First-principles data

formula  symmetry  theory  discrepancy between the Ni d states below the Fermi level and those of Pd [eV]
theta-Ni2Si  P63/mmc  r²SCAN  0.23
Ni₇Zr₃B₂  R3̄m, rhombohedral  r²SCAN  0.35
TaNiTe₂  Pmna, orthorhombic  r²SCAN  0.43
LuNiSi2  Cmcm  r²SCAN  0.52
beta1-ZnNi  -  r²SCAN  0.89
TaNi2Si2  I4/mmm  r2SCAN+rVV10  0.27
Ni₄ZrSi₂  P4₂/mnm, tetragonal  r²SCAN  0.40